{"compound": "amorphous Ga-Zn oxide (Ga:Zn = 2:1)", "system": "Ga atom (with a share of the trapped electrons; neighbours O at 1.89, 1.91 and 1.97 Å; nearest metal Ga at 2.53 Å; 3.12 Å from the defect) at an O vacancy holding one H (charge -1; as H on metal; the missing O was bonded to 2 Ga and 1 Zn; nearest metals Ga at 1.8 Å, Ga at 1.9 Å, Ga at 3.1 Å, Ga at 3.1 Å and Zn at 3.3 Å)", "method": "r²SCAN ΔSCF", "remark": "not checked against measurements; a learned potential made the glass; metals trap two of the electrons; without the cell's charged background, about 0.2 eV higher per unit of positive charge", "ΔE_B(Ga 2p) with respect to the pristine-film Ga average [eV]": -0.35}
{"compound": "amorphous In-Ga-O with In:Ga = 2:1", "system": "O atom (bonded to 3 In and 1 Ga; to 2 In and 1 Ga without the defect; 3.69 Å from the defect) at interstitial H (charge +1; as a hydroxyl; nearest metals In at 2.6 Å, In at 2.8 Å, In at 2.8 Å, Ga at 3.3 Å and In at 3.6 Å)", "method": "r²SCAN", "remark": "such values missed their lab check; a learned potential made the glass", "¹⁷O NMR quadrupolar coupling parameter C_Q [MHz]": 2.82, "electric-field-gradient (EFG) asymmetry η": 0.27}
{"compound": "the reaction Pt(CH3)(cod)* → Pt(CH3)* + cod* on Pt(111)", "system": "cod: 1,5-cyclooctadiene", "method": "RPBE//rev-vdW-DF2", "remark": "this method puts whole depositions too far uphill", "reaction energy E_rxn, non-interacting separate adsorbates [eV]": 0.20}
{"compound": "amorphous indium gallium zinc oxide with an atomic ratio of In:Ga:Zn = 1:2:1", "system": "Zn atom (bonded to 5 O at 1.88 to 2.36 Å), defect-free, quenched sample 7", "method": "r²SCAN", "remark": "such values missed their lab check; a learned potential made the glass", "zinc-67 quadrupolar coupling C_Q [MHz]": -22.1, "electric-field-gradient (EFG) asymmetry η": 0.64}
{"compound": "amorphous Ga-Zn-O with Ga:Zn = 1:5", "system": "Zn atom (bonded to 5 O at 1.94 to 2.41 Å), defect-free, quenched sample 7", "method": "HSE06 on r²SCAN geometries", "remark": "such values missed their lab check; a learned potential made the glass", "zinc-67 quadrupolar coupling C_Q [MHz]": 29.5}
{"compound": "HCHO(a) → HCO(a) + H(a) on the Mo(110) surface with a preadsorbed iodine density of 6.2 atoms/nm²", "system": "1.12 nm² cell", "method": "harmonic transition-state theory on RPBE//rev-vdW-DF2", "base-10 logarithm of the forward reaction rate constant in s⁻¹ at 200 °C": 10.5, "base-10 logarithm of the forward reaction rate constant in s⁻¹ at 300 °C": 10.9, "base-10 logarithm of the forward reaction rate constant in s⁻¹ at 400 °C": 11.3, "log₁₀(k_−1/s⁻¹), reverse step, per site with θ = 1 for each reacting adsorbate, T = 300 °C": 5.3}
{"compound": "sublimation 1/4 K4(OSiMe3)4(s) → KC3H9OSi(g)", "system": "molecular crystal, space group F-43c, 2 formula units per primitive cell", "method": "PBE0-D4//rev-vdW-DF2", "remark": "the same calculation in rev-vdW-DF2 missed its lab check on differences between like compounds", "static sublimation energy without vibrational contributions [kJ mol⁻¹]": 183.3, "sublimation enthalpy ΔH_sub at 298 K [kJ mol⁻¹]": 177.7}
{"compound": "monoclinic zirconia", "space_group": "P21/c", "system": "vacancy–germanium complex (V(O)–Ge(Zr)), charge -1, spin 1/2, on the O site with 3 Zr at a mean 2.09 Å, about C1 symmetry, nucleus: O with 3 Zr at 2.07 to 2.13 Å, 2.69 Å from the atom with the most spin", "method": "PBEsol on HSE06 geometries", "¹⁷O isotropic hyperfine coupling constant [MHz]": -22.9, "¹⁷O anisotropic hfi parameter (A∥ − a)/2 [MHz]": -3.26, "oxygen-17 quadrupole coupling constant (QCC) [MHz]": 0.69, "N↑ − N↓ in the atom's Voronoi cell [electrons]": 0.030}
{"compound": "rutile tin dioxide", "space_group": "P42/mnm", "system": "palladium substitutional on tin, charge +1, spin 1/2, about C2v symmetry, nucleus: Pd with 6 O at 1.95 to 2.00 Å, part of the defect, 1.95 Å from the atom with the most spin", "method": "r²SCAN on HSE06 geometries", "N↑ − N↓ in the atom's Voronoi cell [electrons]": 0.249}
{"compound": "monolayer of WSe2", "system": "one impact of a neutral 50 eV Ar atom, incident along the normal, on a line that passes 1.12 Å from Se at the top and 1.16 Å from W 1.7 Å below the top, slab at 0 K, depths below the host's highest atom, negative above it", "method": "r²SCAN molecular dynamics", "remark": "one trajectory, not a mean", "depth of the impinging particle after 0.8 fs of simulation time [Å]": -3.67, "depth of the impinging particle after 5 fs of simulation time [Å]": -3.02, "depth of the impinging particle after 9.2 fs of simulation time [Å]": -2.37, "depth of the impinging particle after 13.5 fs of simulation time [Å]": -1.72, "depth of the impinging particle after 18.1 fs of simulation time [Å]": -1.08, "depth of the impinging particle after 20.2 fs of simulation time [Å]": -0.83}
{"compound": "the aqueous cleavage of the Si-N bond of Si(CH3)(NH2)2-NHSiH3 (a cluster model of SiCN) by two HF", "system": "3 further explicit waters, etchant at 1 mol/L, its parts already together, associative path", "method": "ωB97M-V/SMD//B3LYP-D4", "remark": "this method missed its lab check; probably overstates the barrier, as another protonated group would leave first; ωB97M-V's Si-N barriers are far below those from measured etch rates", "gas-phase electronic energy term in the Gibbs free energy barrier ΔG‡ at 25 °C [kJ mol⁻¹]": 37.4, "implicit solvation term in ΔG‡ (25 °C) [kJ mol⁻¹]": 1.6, "ZPE correction to the activation free energy at 25 °C [kJ mol⁻¹]": -2.0, "thermal enthalpy contribution to ΔG‡ at 25 °C [kJ mol⁻¹]": -3.6, "contribution of the entropy of activation to ΔG‡ at 25 °C (−TΔS‡) [kJ mol⁻¹]": 7.5}
{"compound": "SiH3N(CH3)2(ads) → SiH2N(CH3)2(ads) + H(ads) on Si-terminated PtSi(011), axes b < a < c, at an Si precoverage of 15.8 nm⁻²", "system": "1.58 nm² cell", "method": "harmonic transition-state theory on optB88-vdW//rev-vdW-DF2", "remark": "the same calculation in rev-vdW-DF2 missed its lab check on clean surfaces' barriers; the surface itself rearranges; the search may have missed a lower arrangement of the layer; may be too fast, as any rise to the separated fragments isn't counted", "base-10 logarithm of the forward reaction rate constant in s⁻¹ at 200 °C": 4.9, "base-10 logarithm of the forward reaction rate constant in s⁻¹ at 300 °C": 6.2, "base-10 logarithm of the forward reaction rate constant in s⁻¹ at 400 °C": 7.2, "log₁₀ of the surface reaction probability per collision from the gas phase at 300 °C": -2.0}
{"compound": "Al2O3/In0.5Ga0.5As(001) stack (As-terminated substrate)", "system": "As atom (bonded to 1 Ga at 2.45 Å, 1 Al at 2.58 Å and 1 In at 2.67 Å; 1.7 Å from the defect's centre; 0.8 Å into the In0.5Ga0.5As from the interface) at an As dangling bond (backed by one Al, one Ga and one In) with added F (charge -2; 0.1 Å into the In0.5Ga0.5As from the interface) in a stack", "method": "PBEsol ΔSCF on HSE06 geometries", "remark": "atoms' shifts narrowly missed their lab check; one small model of the interface; the alloy is an ordered stand-in; the passivant doesn't stay bonded at the defect; the defect has rebonded away from its first site", "As 3d CLS vs. the mean BE in the defect-free In0.5Ga0.5As interior [eV]": -0.78, "ΔE_init(As 3d) relative to the mean binding energy inside defect-free In0.5Ga0.5As [eV]": -0.81, "screening contribution to the As 3d core-level shift, referenced to the average inside the In0.5Ga0.5As without the defect [eV]": 0.03}
{"compound": "niobium trialuminide (NbAl3)", "space_group": "I4/mmm", "system": "tin substitutional on niobium", "method": "r²SCAN", "QTAIM atomic charge q(Sn) [e]": -0.85, "local magnetic moment on Sn [μ_B]": 0, "relaxation volume [Å³]": 12.8, "minimum Sn-Al distance [Å]": 2.79}
{"compound": "cubic BN (F-43m) doped with C on 3.12% of the N sites (2.7×10²¹ cm⁻³)", "system": "periodic array of neutral dopants, at the undoped r2SCAN lattice, site symmetry -43m, no spin-orbit coupling", "method": "LAK on r²SCAN geometries", "remark": "not checked against measurements; another form is close in energy, and other methods may prefer it", "valence band edge shift due to doping (lowest split component) [eV]": -1.002, "spectral weight of the lowest sublevel of the split valence band edge [%]": 15, "shift of the second-lowest VBM sublevel (doped − undoped) [eV]": 0.368, "second-lowest-sublevel spectral weight of the split valence band edge E_v [%]": 85}
{"compound": "carbon (C)", "space_group": "Fd-3m", "system": "substitutional sodium atom, charge -2, spin 1/2, about C3v symmetry, nucleus: C with 4 C at 1.52 to 1.55 Å, 2.23 Å from the atom with the most spin, mean of 3 alike", "method": "PBEsol on HSE06 geometries", "remark": "not a gapped ground state in this method", "A_iso(¹³C) [MHz]": 22.5, "dipolar part of the ¹³C hyperfine interaction, (A∥ − A_iso)/2 [MHz]": 2.29, "N↑ − N↓ in the atom's Voronoi cell [electrons]": 0.020}